{"formula": "AlAu₂Zr", "sg": "Fm3̄m, No. 225", "case": "Hf replacing Zr (HfZr), 1 of 8 replaced", "xc": "DFT-LDA", "electronic density of states near the Fermi level (within about 0.4 eV) [states/eV per atom]": 0.358}
{"formula": "Ir₂Ti", "sg": "Fd3̄m, No. 227", "xc": "DFT-LDA", "electronic density of states near the Fermi level (within about 0.4 eV) [states/eV per atom]": 1.252}
{"formula": "Ca3Ga4Al2", "sg": "C2/m", "case": "neutral Ga vacancy (4-fold site), 27-atom cell", "xc": "DFT-LDA", "electronic density of states near the Fermi level (within about 0.4 eV) [states/eV per atom]": 0.404}
{"formula": "Co₂Fe₁₃Pt", "sg": "P4/mmm, No. 123", "case": "Ni replacing Fe (NiFe) (site 4 of 4), with 3.85% nickel", "xc": "optPBE-vdW", "electronic density of states near the Fermi level (within about 0.4 eV) [states/eV per atom]": 0.788, "spin polarization ratio near the Fermi energy [%]": -27.17, "total magnetization of the cell [μ_B]": 73.09, "largest local spin magnetic moment μ_spin [μ_B]": 2.654}
{"formula": "CuSc₃", "sg": "Immm, No. 71", "xc": "SG4", "electronic density of states near the Fermi level (within about 0.4 eV) [states/eV per atom]": 1.243}
{"formula": "RuAl6", "sg": "Cmcm", "case": "Pb substituting for Al (site 3 of 3), 1 in 24", "xc": "DFT (r2SCAN)", "electronic density of states near the Fermi level (within about 0.4 eV) [states/eV per atom]": 0.273}
{"formula": "Pd7Au", "sg": "Fm-3m", "xc": "hybrid DFT (HSE06)", "electronic density of states near the Fermi level (within about 0.4 eV) [states/eV per atom]": 1.132}
{"formula": "Ir₂PtRh", "sg": "P4/mmm, No. 123", "xc": "BEEF-vdW", "electronic density of states near the Fermi level (within about 0.4 eV) [states/eV per atom]": 1.350}
{"formula": "K2AgCuF6", "sg": "I4/mmm", "case": "neutral F vacancy, 30-atom cell", "xc": "r2SCAN+D3(BJ)", "electronic density of states near the Fermi level (within about 0.4 eV) [states/eV per atom]": 0.313}
{"formula": "Fe₃S₄Tl₂", "sg": "C2/m, No. 12", "case": "neutral Fe antisite on the Tl site (FeTl), 36-site supercell", "xc": "r2SCAN+rVV10", "electronic density of states near the Fermi level (within about 0.4 eV) [states/eV per atom]": 0.444, "spin polarization ratio near the Fermi energy [%]": -23.55, "total magnetization of the cell [μ_B]": 48.9, "largest local spin magnetic moment μ_spin [μ_B]": 3.406}
{"formula": "MnTe₆Ti₂", "sg": "P3̄m1, No. 164", "case": "neutral Ti antisite on the Mn site (TiMn), 36-site supercell", "xc": "DFT-LDA", "electronic density of states near the Fermi level (within about 0.4 eV) [states/eV per atom]": 0.567, "spin polarization ratio near the Fermi energy [%]": 10.77, "total magnetization of the cell [μ_B]": 9.27, "largest local spin magnetic moment μ_spin [μ_B]": 3.576}
{"formula": "AgAu₁₂In₃", "sg": "Amm2, No. 38", "case": "neutral In vacancy (VIn) (site 2 of 2), 32-site supercell", "xc": "r2SCAN+SOC", "electronic density of states near the Fermi level (within about 0.4 eV) [states/eV per atom]": 0.311}
{"formula": "Cu11Al", "sg": "P-62m", "xc": "DFT (PBEsol)", "remark": "doubtful", "electronic density of states near the Fermi level (within about 0.4 eV) [states/eV per atom]": 0.285}
{"formula": "ordered Hf₀.₅Zr₀.₅Ir₂Zn", "sg": "P4/mmm, No. 123", "xc": "HSE03", "remark": "doubtful", "electronic density of states near the Fermi level (within about 0.4 eV) [states/eV per atom]": 0.102}
{"formula": "Cu₄LaSc", "sg": "P6/mmm, No. 191", "case": "neutral Sc antisite on the La site (ScLa), 24-site supercell", "xc": "hybrid DFT (HSE06)", "electronic density of states near the Fermi level (within about 0.4 eV) [states/eV per atom]": 0.587}
{"formula": "La₂MgMoO₆", "sg": "C2/m, No. 12", "xc": "hybrid DFT (HSE06)", "electronic density of states near the Fermi level (within about 0.4 eV) [states/eV per atom]": 0.002, "largest local spin magnetic moment μ_spin [μ_B]": 1.196}
{"formula": "BiIn₃SSeTe₄", "sg": "Cm, No. 8", "xc": "OFR2", "electronic density of states near the Fermi level (within about 0.4 eV) [states/eV per atom]": 0.332}
{"formula": "AgPtY₂", "sg": "P4/mmm, No. 123", "xc": "r2SCAN+SOC", "electronic density of states near the Fermi level (within about 0.4 eV) [states/eV per atom]": 0.625}
{"formula": "Hf3Cr2Mn7", "sg": "C2/m", "xc": "DFT (PBEsol)", "electronic density of states near the Fermi level (within about 0.4 eV) [states/eV per atom]": 1.281, "spin polarization ratio near the Fermi energy [%]": 10.88, "largest local spin magnetic moment μ_spin [μ_B]": 0.555}
{"formula": "Ag₃Pd₅", "sg": "Amm2, No. 38", "xc": "DFT (PBEsol)", "electronic density of states near the Fermi level (within about 0.4 eV) [states/eV per atom]": 0.913}
{"formula": "CuNi₄Sc", "sg": "F4̄3m, No. 216", "case": "neutral Cu antisite on the Ni site (CuNi), 24-site supercell", "xc": "DFT (PBEsol)", "electronic density of states near the Fermi level (within about 0.4 eV) [states/eV per atom]": 0.931}
{"formula": "CuPt₂Zn", "sg": "P4/mmm, No. 123", "case": "neutral Pt vacancy (VPt), 32-site supercell", "xc": "hybrid DFT (HSE06)", "electronic density of states near the Fermi level (within about 0.4 eV) [states/eV per atom]": 0.295}
{"formula": "PdSe2", "sg": "Pa-3", "xc": "DFT (r2SCAN)", "electronic density of states near the Fermi level (within about 0.4 eV) [states/eV per atom]": 0.555}
{"formula": "AsNNi₂SbSr₂", "sg": "P1, No. 1", "xc": "r2SCAN+rVV10", "electronic density of states near the Fermi level (within about 0.4 eV) [states/eV per atom]": 0.568}
{"formula": "CuIn₃Sc₁₂", "sg": "P4/mmm, No. 123", "case": "Cd replacing In (CdIn) (site 1 of 2), 1 of 6 replaced", "xc": "DFT (PBEsol)", "remark": "doubtful", "electronic density of states near the Fermi level (within about 0.4 eV) [states/eV per atom]": 1.280, "total magnetization of the cell [μ_B]": 7.765}
{"formula": "AlPt₆Sc", "sg": "P4/mmm, No. 123", "case": "Ag replacing Pt (AgPt) (next to 4 Al and 8 Pt), 1 of 24 replaced", "xc": "hybrid DFT (HSE06)", "electronic density of states near the Fermi level (within about 0.4 eV) [states/eV per atom]": 0.424}
{"formula": "CrSe₈Sn₄", "sg": "R3̄m, No. 166", "xc": "DFT-LDA", "remark": "doubtful: the run may have ended in a false, metastable or unconverged electronic or spin state", "electronic density of states near the Fermi level (within about 0.4 eV) [states/eV per atom]": 0.555, "largest local spin magnetic moment μ_spin [μ_B]": 0.000}
{"formula": "InY₂Zn₂", "sg": "P4/mbm, No. 127", "case": "neutral In antisite on the Y site (InY), 30-site supercell", "xc": "r2SCAN+SOC", "electronic density of states near the Fermi level (within about 0.4 eV) [states/eV per atom]": 0.619}
{"formula": "Al₂Pd", "sg": "Fm3̄m, No. 225", "case": "Hg replacing Al (HgAl), 1 of 32 replaced", "xc": "r2SCAN+rVV10+SOC", "remark": "doubtful", "electronic density of states near the Fermi level (within about 0.4 eV) [states/eV per atom]": 0.337}
{"formula": "Co₄NiSi₁₀", "sg": "I4/mmm, No. 139", "case": "Mn replacing Co (MnCo) (site 1 of 2), with 25% manganese", "xc": "v2-sregTM", "electronic density of states near the Fermi level (within about 0.4 eV) [states/eV per atom]": 0.353, "spin polarization ratio near the Fermi energy [%]": -20.13, "total magnetization of the cell [μ_B]": 2.114, "largest local spin magnetic moment μ_spin [μ_B]": 2.002}
{"formula": "AuLaSi", "sg": "P6₃/mmc, No. 194", "case": "neutral Si vacancy (VSi), 24-site supercell", "xc": "HSE03", "electronic density of states near the Fermi level (within about 0.4 eV) [states/eV per atom]": 0.513}
{"formula": "Al₆CuTi", "sg": "P4/mmm, No. 123", "case": "neutral B in an interstitial position (Bᵢ), 32-site supercell", "xc": "DFT (PBEsol)", "electronic density of states near the Fermi level (within about 0.4 eV) [states/eV per atom]": 0.491}